Formula & Symmetry & Case & Method & Remark & Result \\
\hline
Sc3CoRh2Pt6 & C2/m & -3.6% biaxial strain in the (001) plane, other dimensions held & r2SCAN & - & net magnetization 0.21 μB per atom \\
CeFeGe2 & Cmcm & - & PET-OMat-S (machine-learned potential) & - & formation energy from the elements -0.51 eV/atom \\
SnPTe$_{3}$ & #11 & - & PET-MAD-S 1.6 (machine-learned potential) & - & lowest zone-center optical phonon frequency (negative if imaginary) -68.53 cm⁻¹ \\
TaSn2S2Se4 & Cm & - & vdW-DF3-opt1 & - & density of states N(E) averaged over approximately E$_{F}$ ± 0.2 eV 0.222 states/eV per atom \\
AuMnSc$_{2}$C & #123 & - & r2SCAN & not the ground state; doubtful & G$_{VRH}$ 78.24 GPa; Young's modulus E in the Hill approximation 192.9 GPa; C$_{11}$ 250.5 GPa; C$_{12}$ 41.55 GPa; C$_{13}$ 61.98 GPa; C$_{33}$ 252.7 GPa \\
MoNiCo$_{2}$O$_{6}$ & #146 & - & PBEsol & doubtful & highest spin magnetic moment among all atomic sites 1.890 Bohr magnetons \\
SiH$_{4}$ & #15 & P = 2 GPa & r²SCAN+rVV10 & - & cell volume per atom 9.8 Å³/atom \\
Al$_{2}$CuS$_{3}$I & #8 & - & PET-MAD-S 1.6 (machine-learned potential) & - & cell volume per atom 22.3 Å³/atom \\